First-principles data

formula	case	functional	remark	ionization potential [eV]
ordered W0.5Mo0.5S2	ultrathin sheet, under an in-plane biaxial strain of -0.5%	r2SCAN	-	6.02
HfZrO4	sheet	PBE	-	7.82
GeS	sheet	MS2	-	5.33
BiSbTe3	ultrathin sheet, under an in-plane biaxial strain of -3%	PBEsol	-	4.83
As2Te3	ultrathin sheet, uniaxial strain ε_xx = -1.5%, x ∥ shortest lattice vector	PBEsol	-	4.66
Sb2Te3	ultrathin sheet, under an in-plane biaxial strain of +3%	PBEsol	-	5.15
GaS	ultrathin sheet, uniaxial strain of -1.5% in the sheet plane, transverse to the shortest primitive vector	PBE+SOC	-	6.29
TiSn2S6	ultrathin sheet, under an in-plane biaxial strain of -0.75%	PBEsol	-	6.31
HgBr2	ultrathin sheet	PBE+D3(BJ)	-	6.69
PbO	ultrathin sheet, under an in-plane biaxial strain of +1%	LDA	-	4.94
Zr2TiS3Se3	sheet	PBEsol	-	5.57
Bi3SbS3Te3	ultrathin sheet, under an in-plane biaxial strain of -1%	PBE	doubtful	5.57
GaTe	sheet	PBEsol+D3(BJ)	-	5.33
GaSe	sheet, -3% uniaxial strain in its plane, at right angles to a shortest lattice vector	PBE	-	5.84
InTe	ultrathin sheet, at the lattice parameters of InSe	HSE06@PBE	-	5.33
MoSeTe	ultrathin sheet	HSE06@PBE	doubtful	5.56
Ga2SeS	sheet, +1% biaxial strain in its plane	PBE+D3(BJ)	doubtful	6.14
InSbSeTe2	ultrathin sheet, at the lattice parameters of BiSbSeTe2	optB88-vdW	doubtful	5.67
SnSSe	sheet	PBEsol	doubtful	6.29
ordered Hf0.6Zr0.4S2	ultrathin sheet, uniaxial strain ε_xx = +1%, x ∥ shortest lattice vector	RPBE	-	6.40
BiCl3	ultrathin sheet	HSE06	-	8.54
BiSbSeTe2	ultrathin sheet	rSCAN	doubtful	5.41
Cd2SnBr6	sheet, on the lattice of Mg2SnBr6	PBE	-	6.31
ScSbSeTe2	ultrathin sheet	HSE06	doubtful	5.49
TiSnS4	ultrathin sheet, at the lattice parameters of ZrSnS4	rev-vdW-DF2	-	6.68
PbPS3	ultrathin sheet, under an in-plane biaxial strain of +1%	PBEsol	-	6.25
GePH6F	ultrathin sheet	LDA	doubtful	7.21
Bi2InSbTe6	sheet, +0.5% biaxial strain in its plane	HSE06	doubtful	5.51
Ge2BiSb3Te8	ultrathin sheet, under an in-plane biaxial strain of +1.5%	PBE	doubtful	4.66
Sn3Se5S	ultrathin sheet, under an in-plane biaxial strain of +1%	LDA	-	6.46
Sn3PbO4	ultrathin sheet	HSE06@PBE	doubtful	6.08
GeBiSbTe4	ultrathin sheet	WC	doubtful	4.67